Computed values

When Hf₂InC MAX phase (P6₃/mmc, No. 194) is calculated with OFR2, the ΔEf is -0.8 eV atom⁻¹.
We ran MACE-MPA-0 (machine-learned potential) on Ca₂AuGe₂ (C2/m, No. 12) and found that its ΔEf is -0.7 eV atom⁻¹.
When VRuCoNi (Pmmm, No. 47) is calculated with DFT-r2SCAN (remark: doubtful), the ΔEf is -0.2 eV atom⁻¹.
We ran DFT-r2SCAN on Ba₂CaF₆ (I4/mmm, No. 139) and found that its ΔEf is -4.1 eV atom⁻¹.